Computed values

We ran DFT-PBEsol on Cu6AuSn in P-6m2 and found that its volume is 13.3 Å³ per atom.